Computed values

1. CaCl₃F₁₂ (space group #161): r2SCAN field gradient Vzz (Ca) 0.98 ×10²¹ V/m², field gradient's asymmetry (Ca) 0.00, quadrupole coupling size (Ca) 0.964 MHz, highest NQR line (Ca) 0.207 MHz, field gradient Vzz (Cl) -64.6 ×10²¹ V/m², field gradient's asymmetry (Cl) 0.04
2. Sc₆SiZn₂₃ (space group #225): r2SCAN field gradient Vzz (Sc) 0.12 ×10²¹ V/m², field gradient's asymmetry (Sc) 0.00, quadrupole coupling size (Sc) 0.641 MHz, highest NQR line (Sc) 0.137 MHz, field gradient Vzz (Si) 0.00 ×10²¹ V/m²
3. Fr2SbCl5 (space group I4mm): r2SCAN+rVV10 field gradient Vzz (Fr) 9.99 ×10²¹ V/m², field gradient's asymmetry (Fr) 0.06, field gradient Vzz (Sb) -17.2 ×10²¹ V/m², field gradient's asymmetry (Sb) 0.00, quadrupole coupling size (Sb) 225 MHz, highest NQR line (Sb) 67.6 MHz
4. PPtTm (space group #187): r2SCAN field gradient Vzz (P) -4.33 ×10²¹ V/m², field gradient's asymmetry (P) 0.00